Calculated properties

uncovered (100) face of Si0.5Ge0.5, reconstructed into asymmetric dimers with primitive (2×2) periodicity, O atom (bonded to 2 Si and Ge of the surface) of reacted O2 (split into O (on Si) and O (on Ge and Si)), adsorbed at an areal density of 0.82/nm²
functional: r²SCAN ΔSCF on r²SCAN+rVV10 geometries
remark: not checked against measurements; one random arrangement of the alloy; other products may be lower
core-level O 1s binding-energy shift (relative to O bonded to 2 H in gaseous H2O): -3.31 eV
initial-state part of the O 1s shift (relative to O bonded to 2 H in gaseous H2O): 1.47 eV
final-state (screening) part of the O 1s shift (relative to O bonded to 2 H in gaseous H2O): -4.78 eV

rutile TiO2 in P42/mnm, Ir on Ti's site, net spin 2 μB at charge +1 and 1 μB at charge 0
functional: HISS
remark: depends on the cell's size; such values missed their lab check
emission width at 0 K (electron capture at charge +1): 0.55 eV

iridium (Ir) in Fm-3m, vacancy-assisted Sb migration, substitutional on the Ir site, paired with V_Ir
functional: RPBE on r²SCAN geometries
remark: not checked against measurements
migration barrier (in all three dimensions): 2.50 eV
top of the highest hop in which the guest moves (above the lowest guest-vacancy pair): 0.69 eV
solute-vacancy binding energy (positive if they attract): 0.58 eV

SiH3SiH2 on Si/Ti-terminated Ti5Si3(0001)
functional: rev-vdW-DF2
remark: this method missed its lab check; the program warned about an electronic state
formation energy (against SiH4(g) and H2(g)): -2.50 eV

monoclinic zirconia, Sr_{Zr}, total magnetic moment 0 μB for q = 0 and 1 μB for q = -1, metastable configuration at q = -1
functional: DFT-HSE06
remark: one charge is never the lowest (negative U); such values missed their lab check
relaxation energy (charge -1, from the geometry of charge 0): 3.68 eV

molybdenite (molybdenum disulfide) in P63/mmc, C_{S}–V_{S} complex, 2H structure, cell fixed at measured values, net charge 0, local symmetry C_3v
functional: DFT-r2SCAN
mean distance from C to 3 Mo neighbours (for the defect's C): 1.957 Å
net spin moment: 0 μB

single Sn adatom on bare W-terminated WC(0001)
functional: r²SCAN+rVV10
distance to the nearest W atom (at the easiest hop's saddle): 2.73 Å
height above the clean surface's outermost atom (at the easiest hop's saddle): 2.37 Å
Bader charge (at the easiest hop's saddle): 0.03 e
magnitude of its Hirshfeld spin moment (at the easiest hop's saddle): 0.35 μB

bare Ge(100), with buckled dimers (p(2×2)), N atom (bonded to 3 C, and to Ge of the surface) of intact adsorbed NMe3, coverage 0.78 per nm²
functional: HSE06 ΔSCF on r²SCAN+rVV10 geometries
remark: not checked against measurements
core-level N 1s binding-energy shift (relative to N bonded to 3 C in gaseous NMe3): 0.85 eV

aqueous H2O2 oxidation of Si–H in Si(SiH3)F2-H with HF present, a cluster model of Si, 3 extra explicit H2O, preassociated etchant at 1 mol/L, multistep oxidation
functional: ωB97M-V/SMD//B3LYP-D4
remark: this method missed its lab check
electronic energy of the reactant complex relative to the separated reactants: -24.0 kJ/mol
electronic energy of the first transition state relative to the separated reactants (Si-O forms and H transfer): -14.0 kJ/mol
electronic energy of the intermediate relative to the separated reactants (adduct): -13.7 kJ/mol
electronic energy of the second transition state relative to the separated reactants (H-O forms, Si-H breaks, O-O breaks and H transfer): 39.8 kJ/mol
electronic energy of the product complex relative to the separated reactants: -519.5 kJ/mol

amorphous Ga2O3, Ga atom (with a share of the trapped electrons; neighbours O at 1.87, 1.90 and 1.97 Å; nearest metal Ga at 2.49 Å; 1.63 Å from the defect) at an O vacancy (charge 0; the missing O was bonded to 2 Ga; nearest metals Ga at 1.4 Å, Ga at 1.6 Å, Ga at 2.7 Å, Ga at 3.6 Å and Ga at 3.6 Å)
functional: LAK on r²SCAN geometries
remark: such values missed their lab check; a learned potential made the glass; the sign means little, as η is near 1
quadrupole coupling C_Q of ⁷¹Ga: 27.7 MHz
field-gradient asymmetry η: 0.99

alpha-quartz silica in P3221, C_{O}–Na_{i} complex, lowest-energy configuration for each charge state
functional: DFT-HSE06
remark: not checked against measurements
relaxation volume (charge 0): 23.6 Å³

gallium arsenide (GaAs) in F-43m, Au on Ga's site at the Ga core of the 90° Shockley partial, Burgers vector 1/6⟨112⟩, line along ⟨110⟩, glide plane (111), core structure: glide set, with the double-period reconstruction, one defect per 16.0 Å of line
functional: HSE06 on r²SCAN geometries
remark: the same calculation in r2SCAN missed its lab check in Si
binding energy to the dislocation (positive if they attract, Fermi level 0.45 eV above the valence band): 1.82 eV
binding energy to the dislocation (positive if they attract, Fermi level 1.19 eV above the valence band): 0.42 eV

Co(0001) (clean), band of the antisymmetric Mo-Cl stretch of Cl bonded to Co and Mo (one mode per cell) at the reacting site after the step MoOCl4 → MoOCl3* + Cl*, in-plane cell area of 0.8 nm²
functional: r²SCAN+rVV10
remark: the product may have lower forms
mean length of the stretching bonds: 2.371 Å
Cartesian force constant between the bond's two atoms (along the bond): 7.9 eV/Å²

W(110) (clean surface), O atom (bonded to C, and to 2 W of the surface; one of 2 alike) of intact adsorbed CoCp(CO)2, adsorbed at an areal density of 0.88/nm²
functional: RPBE ΔSCF on r²SCAN+rVV10 geometries
remark: its lab check passed, but had no case like this; at best metastable, as a reacted form is lower
core-level O 1s binding energy (from the Fermi level, calibrated to one measured line): 531.33 eV

Ru(0001) (clean surface), O atom (bonded to C and Hf) of intact adsorbed Hf(OtBu)4, adsorbed at an areal density of 0.63/nm²
functional: r²SCAN ΔSCF on r²SCAN+rVV10 geometries
remark: its lab check passed, but had no case like this
core-level O 1s binding energy (from the Fermi level, calibrated to one measured line): 530.87 eV

monoclinic hafnium oxide, Br_{O}, charge 0, spin 1/2, on the O site with 3 Hf at a mean 2.08 Å, about C1 symmetry, nucleus: Hf with 7 O at 2.04 to 2.23 Å, 3.24 Å from the atom with the most spin
functional: DFT-HSE06
remark: hardly checked against measurements for such a metal; the orbital term is left out, and may be large; the isotropic part lacks core polarization
isotropic ¹⁷⁷Hf hyperfine coupling a: 7.27 MHz
axial ¹⁷⁷Hf hyperfine coupling b (A∥ = a + 2b): -0.44 MHz

reaction of VCl4 with CH3OH to form V(CH3O)Cl3 and HCl in the gas phase
functional: ωB97X-D3(BJ)
H-Cl distance (new bond in the second product): 1.28 Å
H-Cl Mayer bond order (new bond in the second product): 0.99

trimolybdenum silicide (Mo3Si) in Pm-3n, P_{i}, PH3 and H2 partial pressures of 1 bar each, compound formation neglected
functional: r²SCAN+rVV10 on rescaled r²SCAN geometries
remark: not checked against measurements
log10 of the solubility in P atoms per host atom (100 °C): -70.0
log10 of the solubility in P atoms per host atom (400 °C): -38.2
log10 of the solubility in P atoms per host atom (800 °C): -23.3

amorphous 2:1:2 indium-gallium-zinc oxide, Ga atom (neighbours O at 1.81, 1.82 and 1.93 Å; H at 1.60 Å; nearest metal Ga at 3.05 Å; 1.6 Å from the defect) at an O vacancy holding one H (charge +1; as H on metal; the missing O was bonded to 1 In, 1 Ga and 1 Zn; nearest metals Ga at 1.7 Å, In at 2.3 Å, Zn at 2.4 Å, In at 3.3 Å and Zn at 3.3 Å)
functional: r²SCAN ΔSCF
remark: not checked against measurements; a learned potential made the glass; without the cell's charged background, about 0.2 eV higher per unit of positive charge
core-level Ga 2p binding-energy shift (relative to its element's mean in the defect-free film): 0.38 eV

bare β-Si3N4(10-10), C atom (in CH3; bonded to 3 H, and to Si of the surface; one of 2 alike) of reacted GaMe3 (split into CH3Ga (on N) and 2 × CH3 (on Si)), coverage 0.76 per nm²
functional: r²SCAN on r²SCAN+rVV10 geometries
remark: other products may be lower
Bader charge of C (ground state): -0.81 e
Bader charge of C (with the core hole, counting its charge): -1.43 e
adsorbate's gain of Bader electrons with the core hole (which overstates the charge transfer): 0.22
range of the initial-state C 1s shifts over the like atoms (highest less lowest): 0.19 eV

wurtzite zinc oxide in P63mc, Na_{Zn}–V_{O} complex, M_tot = 1 μ_B at q = 0, M_tot = 0 μ_B at q = -1
functional: r²SCAN + one-dimensional multiphonon theory with HSE06 coupling
remark: one charge is never the lowest (negative U); such values missed their lab check badly, and real capture can be far faster
direct multiphonon capture cross-section at 300 K (electron capture at charge 0): 9.8e-16 cm²

AbC BcA-stacked SnSSe/SnS2 heterobilayer with SnSSe on top, ordered S-Sn-Se from the bottom, registry given bottom first, anions in caps, strained to a shared lattice constant a
functional: rev-vdW-DF2
remark: not checked against measurements; sensitive to the choice of valence shells
energy relative to AbC AbC stacking: 21.23 meV per unit cell
interlayer spacing between the facing atomic planes: 3.013 Å

OH adsorbed on Si-terminated TaSi2(10-12) precovered with 11.8 O per nm², 1.53 nm² cell
functional: optB88-vdW//rev-vdW-DF2
remark: the same calculation in rev-vdW-DF2 missed its lab check on clean surfaces; the surface itself rearranges; the layer rearranges into a lower form than its reference; the layer has a lower arrangement that the search missed
formation energy (against H2O(g) and H2(g)): -2.41 eV
change in adsorption energy from the clean surface (positive if weaker): -1.25 eV

an extra C atom in amorphous W4N, mean over cells, without zero-point energy
functional: DFT-r2SCAN
remark: not checked against measurements; the glass itself settled at a site, which makes this unsure; a cell of the glass isn't fully settled; the settled glass's own saddles weren't calculated, which makes the barrier unsure; a most stable site has a host atom moved to another place, and a lower one may have been missed; for H in metallic glasses such barriers are mostly above the measured ones; a learned potential made the glass
activation energy of diffusion: 2.41 eV

thermal ALD of TiN on N/Ti-terminated TiN(100) from Ti(N(CH3)2)3Cp, then (CH3)3CNH2, doses: 10 Pa for 2 s then 100 Pa for 10 s, with 5 s purges
functional: a mean-field microkinetic model on RPBE//rev-vdW-DF2 (worse than guessing on published processes)
remark: this model missed its lab check; the model lacks some of a nitride's states, so a lack of growth may be false; growth from the precursor alone may be false; the model has no sink for the precursor's carbon, so any that stays limits growth; no growth of TiN; that may be false, as this functional puts deposition too far uphill
net N growth per cycle (400 °C): 0.00 atoms/nm²
net Ti growth per cycle (400 °C): 0.00 atoms/nm²

hydroxylated α-Al2O3(0001) surface with 15.3 bridging OH groups per nm², surface O atom (bonded to H and 2 Al, and to Co of the adsorbate; donating 2 H bonds to O; level with the adsorbate-free surface's top heavy atom) beside the adsorbed product of the step O-H* + CoCp(CO)2 → O-Co(CO)2* + CpH, adsorbed at an areal density of 0.73/nm²
functional: PBEsol ΔSCF on r²SCAN+rVV10 geometries
remark: its lab check passed, but had no case like this; the product may have lower forms
core-level O 1s binding energy (from the vacuum level of the adsorbate-free surface, calibrated to one measured line): 536.35 eV
core-level O 1s binding-energy shift (relative to the substrate's own line): 2.01 eV

4H-silicon carbide in P63mc, C_{i}–O_{i} complex, 4H structure, charge state -2, at the carbon site coordinated by 4 silicon atoms at 1.88 to 1.90 Å
functional: DFT-r2SCAN
remark: such values missed their lab check; the frozen core may make Si's shifts 10 to 20% too large
initial-state Si 2p binding-energy shift from the perfect crystal (one atom 3.3 Å from the defect's centre): -1.23 eV
initial-state Si 2p binding-energy shift from the perfect crystal (one atom 4.0 Å from the defect's centre): -1.04 eV

gaseous As(NEtMe)2(OH), name: bis(ethylmethylamino)(hydroxy)arsine
functional: binary-encounter-Bethe (BEB) theory on G0W0 levels//ωB97X-D3(BJ)
remark: not checked against measurements
electron energy at the peak of the ionization cross section: 74 eV

amorphous Ga-Zn oxide (Ga:Zn = 5:1), O atom (neighbours Ga at 1.80 Å (which has 3 O), Ga at 1.93 Å (4 O), Ga at 1.99 Å (5 O); 2.01 Å from the defect) at an O vacancy holding one H (charge +1; as H on metal; the missing O was bonded to 3 Ga and 1 Zn; nearest metals Ga at 1.7 Å, Ga at 2.1 Å, Ga at 2.3 Å, Zn at 2.8 Å and Ga at 3.5 Å)
functional: LAK on r²SCAN geometries
remark: such values missed their lab check; a learned potential made the glass
quadrupole coupling C_Q of ¹⁷O: 5.10 MHz
field-gradient asymmetry η: 0.43

amorphous In-Zn oxide (In:Zn = 5:1), In atom (with a share of the trapped electrons; neighbours O at 2.12, 2.14, 2.17 and 2.19 Å; nearest metal In at 3.05 Å; 2.12 Å from the defect) at an O vacancy (charge 0; the missing O was bonded to 2 In and 1 Zn; nearest metals In at 1.2 Å, In at 2.1 Å, Zn at 2.2 Å, Zn at 3.1 Å and In at 3.4 Å)
functional: HSE06 ΔSCF on r²SCAN geometries
remark: not checked against measurements; a learned potential made the glass
core-level In 3d binding-energy shift (relative to its element's mean in the defect-free film): -0.18 eV

a shorted capacitor of polar (Pca21) Hf0.5Zr0.5O2 (001) between Ti-ended TiN(111) electrodes, 8 cation planes thick, ordered alloy, rock-salt TiN strained to fit the film, abrupt single-domain model, polarization counted from cubic fluorite, polarized from bottom to top, with one added O atom in the top electrode, one per 79 Å², neutral cell
functional: PBEsol with a finer k-mesh on r²SCAN+rVV10 geometries
remark: not checked against measurements; an electrode reconstructed; the defect may be spread over several sites; the film became distorted at an interface
formation energy of the added O (relative to O2 at 0 K, uncorrected): -4.64 eV

argutite (germanium dioxide), Ga_{Ge}–Si_{Ge} complex, charge 0, spin 1/2, about Cs symmetry, nucleus: Ga with 6 O at 1.89 to 2.08 Å, part of the defect, 2.08 Å from the atom with the most spin
functional: DFT-HSE06
remark: the isotropic part lacks core polarization
principal ⁶⁹Ga hyperfine value (smallest in size): -29.4 MHz
principal ⁶⁹Ga hyperfine value (middle in size): -30.2 MHz
principal ⁶⁹Ga hyperfine value (largest in size): -31.6 MHz